Calculated properties

When Bi substituting for Se (3-fold site) in TiSe5 (Cmcm) (3.33% Bi) is calculated with rVV10 (remark: doubtful: the moment doesn't fit the electron count, so bands are partly filled on this k-mesh), the net spin moment of the cell is 0.889 μB and the largest spin moment on one atom is 0.161 μB.
We ran DFT-PBEsol on a neutral O-site vacancy (V_O) in fluorite-type AmO2 (24 atoms/cell) and found that its net spin moment of the cell is 42 μB and its largest spin moment on one atom is 4.909 μB.
When S incorporated on the O sublattice (S_O) (site 5 of 7) in beta-BaV2P4O14 (1-in-28 replacement) is calculated with DFT (LDA), the net spin moment of the cell is 8 μB and the largest spin moment on one atom is 1.893 μB.
When Pb incorporated on the Fe sublattice (Pb_Fe) in L10 NiFe (P4/mmm) (1-in-16 replacement) is calculated with DFT-r2SCAN (remark: doubtful), the net spin moment of the cell is 53.2 μB.
We ran r2SCAN+rVV10 on F incorporated on the O sublattice (F_O) (next to 1 Mo) in natrochalcite-type NaH3Co2Mo2O10 (1-in-20 replacement) and found that its net spin moment of the cell is 11 μB and its largest spin moment on one atom is 2.622 μB.
When Se substituting for As in CrAs2 (Pnn2) (1 in 24) is calculated with DFT-HSE06 (remark: doubtful), the net spin moment of the cell is 0.250 μB and the largest spin moment on one atom is 3.061 μB.
When Ge incorporated on the In sublattice (Ge_In) in Li2InAlSe4 (I-42m) (1-in-4 replacement) is calculated with DFT-PBEsol (remark: doubtful), the net spin moment of the cell is 0.107 μB and the largest spin moment on one atom is 0.020 μB.
We ran PBEsol+SOC on Gd incorporated on the In sublattice (Gd_In) (site 2 of 2) in bixbyite In2O3 (Ia-3) (1-in-16 replacement) and found that its net spin moment of the cell is 6.954 μB, its largest spin moment on one atom is 6.731 μB and its largest orbital moment on one atom, in size is 0.017 μB.
We ran optB88-vdW+U on a neutral Cl-site vacancy (V_Cl) (next to 5 Li) in Li5CrCl8 (Cmmm) (28 atoms/cell) and found that its net spin moment of the cell is 7 μB and its largest spin moment on one atom is 3.511 μB.
When a neutral Pd-site vacancy (V_Pd) (site 1 of 5) in CrPd14Te (P4/mmm) (32 atoms/cell) is calculated with DFT-PBEsol (remark: doubtful), the net spin moment of the cell is 4.949 μB.
We ran BLYP on P incorporated on the O sublattice (P_O) (site 4 of 11) in Bi4Ta2O11 (P-1) (1-in-22 replacement) and found that its net spin moment of the cell is 0.999 μB and its largest spin moment on one atom is 0.292 μB.
When a neutral Ni-site vacancy (V_Ni) (next to 8 Al, 2 Co, 3 Ni and 1 Ru) in RuCo2Ni3Al6 (Pmm2) (24 atoms/cell) is calculated with DFT-PBEsol (remark: doubtful), the net spin moment of the cell is 0.000 μB and the largest spin moment on one atom is 0.000 μB.
We ran SCAN+rVV10 on Pb incorporated on the In sublattice (Pb_In) in ScCd3InO6 (R3m) (1-in-4 replacement) (remark: doubtful: the moment doesn't fit the electron count, so bands are partly filled on this k-mesh) and found that its net spin moment of the cell is 0.557 μB and its largest spin moment on one atom is 0.112 μB.
When Ti incorporated on the Ag sublattice (Ti_Ag) in AgNCO (Cmcm) (doped with 8.33% titanium) is calculated with r2SCAN+D3(BJ)-ATM (remark: doubtful: the moment doesn't fit the electron count, so bands are partly filled on this k-mesh), the net spin moment of the cell is 1.536 μB and the largest spin moment on one atom is 1.191 μB.
We ran HLE16 on As incorporated on the S sublattice (As_S) (next to 2 Mo and 1 W) in WMo3S4Se4 (Imm2) (doped with 12.5% arsenic) (remark: doubtful: the moment doesn't fit the electron count, so bands are partly filled on this k-mesh) and found that its net spin moment of the cell is 0.873 μB and its largest spin moment on one atom is 0.274 μB.
When P substituting for Te (next to 4 Zn) in HgZn2S2Te (P3m1) (1 in 8) is calculated with PBEsol0 (remark: doubtful), the net spin moment of the cell is 0.000 μB and the largest spin moment on one atom is 0.093 μB.